GGA-PBEsol gives a Zn-for-In substitution (Zn<sub>In</sub>) in wurtzite InN (charge -1) a zinc–nitrogen distance for the 4 closest nitrogen neighbors of 2.07 Å.